Calculated properties

## Mo (molybdenum), (001) facet, 4.7 Å thick
DFT (LDA) results
remark: doubtful: it includes the strain energy of another functional's geometry
surface energy per unit area: 3.9 J m⁻²
measured: Mo (bcc, Im-3m): mean surface energy = 2.2 J/m²

## tetragonal MnSn2 (manganese distannide) in I4/mcm, (101) facet, 4.1 Å thick
DFT (LDA) results
remark: doubtful: it includes the strain energy of another functional's geometry
surface energy per unit area: 1.1 J m⁻²

## Cd7Ag in Fm-3m
PET-OMat-S (machine-learned potential) results
K0: 47 GPa

## Cu4SiGeO8 in I-4m2
DFT-r2SCAN results
DOS near EF (about ±0.4 eV): 0.505 states/eV per atom

## orthorhombic Si4CGe3 in Amm2
GFN1-xTB (tight binding) results
DOS near EF (about ±0.4 eV): 0.209 states/eV per atom

## α-cobalt metal in P63/mmc, (10-10) facet, 6.4 Å thick
DFT-PBEsol results
mean nearest-neighbour distance: 2.400 Å
film thickness measured between the outermost atomic centers: 4.801 Å
minimum interatomic distance: 2.394 Å

## PtSTe, freestanding sheet
DFT-PBEsol results
remark: doubtful
ionization potential (IP): 6.2 eV

## tetragonal RuNiSi4 in P4/mmm, (101) facet, 12.7 Å thick
DFT-PBEsol results
vacuum work function: 5.0 eV